At the HSE03 level, a neutral palladium-on-zinc antisite in ZnPdIr2Sc4 in R-3m (supercell of 32 atoms) shows a D(E) averaged from about 0.4 eV below to about 0.4 eV above EF of 0.420 states/eV per atom.

According to HSE06, In4K4As3P in P1 has a hole conductivity effective mass (directional harmonic mean) of 0.731 m_0 and a formation energy referenced to the C2/m phases of KInP and KInAs of 1.285 meV per atom.

At the r²SCAN level, VWO4 in I41md shows a formation enthalpy of -2.37 eV/atom.

According to HSE06, the (110) surface of Zn4Cr in I4/m (4.2 Å thick) has a D(E) averaged from about 0.2 eV below to about 0.2 eV above EF of 0.347 states/eV per atom, a spin polarisation of the electronic states near the Fermi level of -6.23 % and a maximum site-projected spin moment of 3.832 Bohr magnetons.

According to HSE06, InAg2Au in P-3m1 has a theoretical band gap of 0.00 eV.

According to LDA, the (111) surface of AuCu3-type YSn3 in Pm-3m (5.4 Å film) (remark: doubtful: it includes the strain energy of another functional's geometry) has a surface energy σ of 0.76 J/m2.

At the vdW-DF-cx level, the (100) surface of Zn2Cu4Y in I4/mmm (9.5 Å thick) shows a theoretical band gap of 0.00 eV.

According to PET-OMat-S (machine-learned potential), CrTiP in P-62m has a VRH shear modulus G of 136.8 GPa, an E_Hill of 332.5 GPa, an elastic constant C11 of 389.8 GPa, an elastic constant C12 of 118.9 GPa, an elastic constant C13 of 104.1 GPa and an elastic constant C33 of 326.6 GPa.

According to MACE-MPA-0 (machine-learned potential), SnSc2SrO6 in R3 has an atomic volume of 13.2 A^3/atom.

At the PBEsol level, Bi4Au3AgCs8 in C2/m shows an atomic volume of 42.2 A^3/atom.

At the r2SCAN+SOC level, a neutral Ti vacancy (next to 2 Ge, 8 Si and 4 Ti) in Ti3VGeSi7 in P2 (36-atom cell, from the pure elements) (remark: doubtful: it includes the strain energy of another functional's geometry) shows a formation energy of 3.94 eV.

At the r²SCAN level, ZnLiLa2Cd8 in Pmm2 shows an atomic volume of 23.2 A^3/atom.